Computed values

Q: What does hybrid DFT (HSE06) give for the Sn-Si pair (Sn_Si–Si_i) in Si (charge +1, spin 1/2, about Cs symmetry, nucleus: Si with 4 Si at 2.35 to 2.36 Å, 4.5 Å from the atom with the most spin, mean of 2 alike) (remark: this charge is never the stable one)?
A: The net spin on the atom (in its Voronoi cell) is 0.026 electrons, the net s spin on the atom (in its PAW sphere) is 0.007 electrons and the net p spin on the atom (in its PAW sphere) is 0.008 electrons.